With r²SCAN+rVV10, we obtain for hexagonal indium monobismuthide (space group P63/m) a states at Fermi level with spin-orbit coupling of 0.60 per eV per atom. With r2SCAN, we obtain for monoclinic Y2HfNbN4 (space group P2/m) an elastic constant (C44) of 175 GPa, an elastic constant (C55) of 175 GPa, an elastic constant (C66) of 151 GPa, an elastic constant (C15) of -26.3 GPa, an elastic constant (C25) of 28.4 GPa and an elastic constant (C35) of 0.1 GPa.